We ran HSE06 ΔSCF on r2SCAN+rVV10 geometries on a surface Si atom (bonded to 3 Si, and to P of the adsorbate; 0.5 Å below the adsorbate-free surface's top heavy atom) beside intact adsorbed PH3 on unpassivated silicon (100) in the p(2×2) tilted-dimer structure (surface coverage 0.85 nm⁻²) (remark: its lab check passed, but had no case like this) and found that its EB(Si 2p3/2) (adsorbate-free surface E_vac = 0, calibrated to one experimental line) is 104.90 eV and its EB(Si 2p3/2) − EB(substrate Si 2p3/2) is 0.60 eV.
When the reaction AlH2(Cp)* → AlH(Cp)* + H* on Al/Co-terminated CoAl(110) is calculated with optB88-vdW//rev-vdW-DF2 (remark: this method puts whole depositions too far uphill), the ΔE of reaction with adsorbates at infinite separation is 0.01 eV.